Computed values

compound & symmetry & theory & result \\
\hline
hexagonal CsHg3F9 & P6/mmm, No. 191 & DFT-r2SCAN & Cs 5p PDOS per atom integrated over occupied states 6.0; occupied Cs 5p band centre relative to EF -5.98 eV; Hg 5d PDOS per atom integrated over occupied states 9.6; occupied Hg 5d band centre relative to EF -4.78 eV; F 2p PDOS per atom integrated over occupied states 5.7; occupied F 2p band centre relative to EF -2.76 eV \\
PdAuBi4 & P21/c & r2SCAN+rVV10 & Bi 6p PDOS per atom integrated over occupied states 3.2; occupied Bi 6p band centre relative to EF -2.90 eV \\
monoclinic In2CrF4 & P2/m, No. 10 & r2SCAN+U+rVV10 & F 2p PDOS per atom integrated over occupied states 5.6; occupied F 2p band centre relative to EF -6.87 eV \\
YScInAl & F-43m & DFT-r2SCAN & Y 4d PDOS per atom integrated over occupied states 2.4; occupied Y 4d band centre relative to EF -2.29 eV; Sc 3d PDOS per atom integrated over occupied states 1.8; occupied Sc 3d band centre relative to EF -1.58 eV; In 5s PDOS per atom integrated over occupied states 1.1; occupied In 5s band centre relative to EF -6.22 eV \\
monoclinic Y2Sc3S7 & C2/m, No. 12 & DFT-r2SCAN & Y 4d PDOS per atom integrated over occupied states 1.8; Sc 3d PDOS per atom integrated over occupied states 1.7; S 3p PDOS per atom integrated over occupied states 4.8; occupied S 3p band centre relative to EF -4.39 eV \\
hexagonal Sc3PdCu2Al3 & P-62m, No. 189 & DFT-r2SCAN & Sc 3d PDOS per atom integrated over occupied states 1.9; occupied Sc 3d band centre relative to EF -1.82 eV; Pd 4d PDOS per atom integrated over occupied states 9.3; occupied Pd 4d band centre relative to EF -4.10 eV; Cu 3d PDOS per atom integrated over occupied states 9.7; occupied Cu 3d band centre relative to EF -3.49 eV \\
cubic HfZrCuZn & F-43m, No. 216 & DFT-r2SCAN & Hf 5d PDOS per atom integrated over occupied states 3.3; occupied Hf 5d band centre relative to EF -1.89 eV; Zr 4d PDOS per atom integrated over occupied states 3.4; occupied Zr 4d band centre relative to EF -1.82 eV; Cu 3d PDOS per atom integrated over occupied states 9.6; occupied Cu 3d band centre relative to EF -3.19 eV \\
MgPt2 & I41/amd & DFT-r2SCAN & Pt 5d PDOS per atom integrated over occupied states 9.2; occupied Pt 5d band centre relative to EF -3.12 eV \\
orthorhombic K2GdF5 & Pnma, No. 62 & DFT-r2SCAN & F 2p PDOS per atom integrated over occupied states 5.7; occupied F 2p band centre relative to the VBM -1.30 eV \\
Cr2GeVTe6 & R3 & r2SCAN+rVV10 & Cr 3d PDOS per atom integrated over occupied states 4.9; occupied Cr 3d band centre relative to EF -2.27 eV; Ge 4s PDOS per atom integrated over occupied states 1.7; occupied Ge 4s band centre relative to EF -7.72 eV; Ge 4p PDOS per atom integrated over occupied states 2.3; V 3d PDOS per atom integrated over occupied states 3.8 \\
monoclinic AgPdF3 & P2_1/m, No. 11 & DFT-r2SCAN & Ag 4d PDOS per atom integrated over occupied states 9.9; occupied Ag 4d band centre relative to the VBM -1.60 eV; Pd 4d PDOS per atom integrated over occupied states 8.4; occupied Pd 4d band centre relative to the VBM -2.33 eV; F 2p PDOS per atom integrated over occupied states 5.6; occupied F 2p band centre relative to the VBM -4.81 eV \\
orthorhombic NH4InI3 & Pmm2, No. 25 & r2SCAN+rVV10 & N 2p PDOS per atom integrated over occupied states 4.2; occupied N 2p band centre relative to EF -10.86 eV; H 1s PDOS per atom integrated over occupied states 0.4; occupied H 1s band centre relative to EF -10.86 eV; In 5s PDOS per atom integrated over occupied states 1.4; occupied In 5s band centre relative to EF -4.92 eV \\
monoclinic Mg4Ga2Al5 & P2/m, No. 10 & DFT-r2SCAN & Ga 4s PDOS per atom integrated over occupied states 1.3; occupied Ga 4s band centre relative to EF -6.19 eV; Ga 4p PDOS per atom integrated over occupied states 2.6; occupied Ga 4p band centre relative to EF -3.60 eV; Al 3p PDOS per atom integrated over occupied states 2.5; occupied Al 3p band centre relative to EF -3.36 eV \\
monoclinic Sr3Ag4Sn2 & C2/m, No. 12 & DFT-r2SCAN & Ag 4d PDOS per atom integrated over occupied states 9.9; occupied Ag 4d band centre relative to EF -4.79 eV; Sn 5s PDOS per atom integrated over occupied states 1.7; occupied Sn 5s band centre relative to EF -7.13 eV; Sn 5p PDOS per atom integrated over occupied states 3.7; occupied Sn 5p band centre relative to EF -1.79 eV \\
monoclinic C5H8N2O4S & P2_1/c, No. 14 & r2SCAN+rVV10 & C 2p PDOS per atom integrated over occupied states 2.8; occupied C 2p band centre relative to the VBM -5.27 eV; H 1s PDOS per atom integrated over occupied states 0.6; occupied H 1s band centre relative to the VBM -7.01 eV; O 2p PDOS per atom integrated over occupied states 4.9; occupied O 2p band centre relative to the VBM -3.62 eV \\
tetragonal CaMnRhAs2 & I-4m2, No. 119 & DFT-r2SCAN & Mn 3d PDOS per atom integrated over occupied states 5.6; occupied Mn 3d band centre relative to EF -3.16 eV; Rh 4d PDOS per atom integrated over occupied states 8.4; occupied Rh 4d band centre relative to EF -2.91 eV; As 4s PDOS per atom integrated over occupied states 1.7; occupied As 4s band centre relative to EF -11.80 eV \\
Ta4Nb3Mo & P4/mmm & DFT-r2SCAN & Ta 5d PDOS per atom integrated over occupied states 3.9; occupied Ta 5d band centre relative to EF -1.73 eV; Nb 4d PDOS per atom integrated over occupied states 4.3; occupied Nb 4d band centre relative to EF -1.70 eV; Mo 4d PDOS per atom integrated over occupied states 5.4; occupied Mo 4d band centre relative to EF -1.92 eV \\
Cs2ZrBr4F2 & C2/m & r2SCAN+rVV10 & Cs 5p PDOS per atom integrated over occupied states 6.0; occupied Cs 5p band centre relative to the VBM -6.44 eV; Zr 4d PDOS per atom integrated over occupied states 1.9; occupied Zr 4d band centre relative to the VBM -2.89 eV; Br 4p PDOS per atom integrated over occupied states 5.5; occupied Br 4p band centre relative to the VBM -1.14 eV \\
trigonal BaPdWO6 & P312, No. 149 & DFT-r2SCAN & Ba 5p PDOS per atom integrated over occupied states 5.9; occupied Ba 5p band centre relative to the VBM -10.60 eV; Pd 4d PDOS per atom integrated over occupied states 7.8; occupied Pd 4d band centre relative to the VBM -3.59 eV; W 5d PDOS per atom integrated over occupied states 3.0; occupied W 5d band centre relative to the VBM -4.60 eV \\
tetragonal UFe2Ge2 & I4/mmm, No. 139 & DFT-r2SCAN & U 6d PDOS per atom integrated over occupied states 2.8; occupied U 6d band centre relative to EF -2.95 eV; U 5f PDOS per atom integrated over occupied states 3.0; occupied U 5f band centre relative to EF -0.51 eV; Fe 3d PDOS per atom integrated over occupied states 6.7; occupied Fe 3d band centre relative to EF -2.77 eV \\
tetragonal gadolinium molybdate & P-42_1m, No. 113 & DFT-r2SCAN & Gd 5d PDOS per atom integrated over occupied states 1.1; occupied Gd 5d band centre relative to the VBM -2.67 eV; Gd 4f PDOS per atom integrated over occupied states 7.0; occupied Gd 4f band centre relative to the VBM -1.98 eV; Mo 4d PDOS per atom integrated over occupied states 3.4; occupied Mo 4d band centre relative to the VBM -3.51 eV \\
SrZrNi10 & Pmmm & DFT-r2SCAN & Zr 4d PDOS per atom integrated over occupied states 3.0; occupied Zr 4d band centre relative to EF -2.91 eV; Ni 3d PDOS per atom integrated over occupied states 8.9; occupied Ni 3d band centre relative to EF -1.98 eV \\
CH7N5O3 & P-1 & r2SCAN+rVV10 & C 2p PDOS per atom integrated over occupied states 1.8; occupied C 2p band centre relative to the VBM -6.06 eV; H 1s PDOS per atom integrated over occupied states 0.5; occupied H 1s band centre relative to the VBM -7.26 eV; O 2p PDOS per atom integrated over occupied states 4.5; occupied O 2p band centre relative to the VBM -2.96 eV \\
orthorhombic Ag2InF5 & Pnma, No. 62 & DFT-r2SCAN & F 2p PDOS per atom integrated over occupied states 5.6; occupied F 2p band centre relative to the VBM -3.94 eV \\